Crystal; Space group; Functional; Remark; Mean electron mass [m_e]
ZnAsP; I212121; r²SCAN; -; 0.23
PbSn4Te5; R-3m; BLYP; doubtful; 0.14
Sr2Ta2O7; C2/m; r²SCAN; doubtful; 2.10
Mg3Cd2ZnSe6; P3m1; r²SCAN+D3(BJ)-ATM; -; 0.17
Hf2CN4; P-3m1; PBEsol; -; 1.09
Sr4Au2AsP; P2/m; r²SCAN+D3(BJ)-ATM; doubtful; 0.25
Cs2Na2HgAs2; R-3m; PBEsol+SOC; -; 0.28
Sc2S2Se; Immm; LDA; -; 0.39